First-principles data

formula	space group	method	lightness in the CIE L*a*b* color space	a* value	CIE b*	C*
Hf1 Sb1 Sn1	P4/nmm	DFT (r2SCAN)	74	0.00	-3	3
Si1 Ti3	I4/mmm	DFT (r2SCAN)	78	-1	-1	2
NbWCo	Fddd	DFT (r2SCAN)	81	0.00	2	2
Ir1 Mg1 O6 Sr1	P312	DFT (r2SCAN)	73	-6	-2	6
Hf6CuP2	P-62m	DFT (r2SCAN)	77	1	2	2
Fe1 Ga1 Pt2	P4/mmm	DFT (r2SCAN)	80	0.00	1	1
FeIr2Pt	I-4m2	DFT (r2SCAN)	86	-1	-1	2
Bi2 Hf3 Pt1 Zr3	P-62m	DFT (r2SCAN)	78	-2	7	7
B4 Ta3	Immm	DFT (r2SCAN)	77	3	3	5
Rh5 Ru1	Cmmm	DFT (r2SCAN)	92	-1	3	3
Ag2 Mg3 Y2	C2/m	DFT (r2SCAN)	83	1	3	3
Ga3 Mg8 Sn2	Cmmm	DFT (r2SCAN)	83	0.00	-3	3
Ge5 La2	Cmmm	DFT (r2SCAN)	78	1	1	1
In2 Y3 Zn1	P4/mmm	DFT (r2SCAN)	81	1	-2	2
Cu4 Er3 Si4	Immm	DFT (r2SCAN)	74	3	0.00	3
Ag1 Ir1 Y2	P4/mmm	DFT (r2SCAN)	70	1	9	9